Calculated properties

Q: What does CCSD(T)//ωB97X-D3(BJ) give for AlF3·THF(g) → AlF2·THF(g) + F(g) (thf: tetrahydrofuran) (remark: not checked against measurements)?
A: The 0 K bond dissociation energy is 7.23 eV.

Q: What does r2SCAN-D4//ωB97X-D3(BJ) give for the gas-phase dissociation V(OH)(OEt)3 → V(OH)(OEt)2 + OEt (remark: not checked against measurements; a structure keeps a stray imaginary mode)?
A: The 0 K bond dissociation energy is 3.66 eV.

Task: estimate the CCSD(T)//ωB97X-D3(BJ) result for vapor-phase Ge(GeH3)Cl3 splitting into neutral GeCl3 and GeH3 fragments (remark: not checked against measurements).
Answer: 0 K bond dissociation energy 2.95 eV

Q: What does CCSD(T)//ωB97X-D3(BJ) give for the gas-phase dissociation Nb(vinyl)Cl4 → NbCl4 + C2H3 (remark: not checked against measurements; some of this molecule's thresholds have a large triples correction)?
A: The 0 K bond dissociation energy is 2.07 eV.